Calculated properties

1. orthorhombic ordered Hf0.5Zr0.5VSi2 in Pmmm, orthorhombic: PBEsol DOS within ~0.2 eV of EF 0.572 states/eV per atom
2. cubic Nb-Mn-Al compound NbMn2Al in Fm-3m, cubic, (001) plane strained biaxially by +0.5%: PBE DOS within ~0.2 eV of EF 0.763 states/eV per atom, mean Fermi speed 2.271 10⁵ m/s, spin polarization near the Fermi level -97.53 %, maximum spin magnetic moment on a single atom 1.184 μB, strain energy Es 0.569 meV per atom, mean biaxial stress (tension positive) 1.507 GPa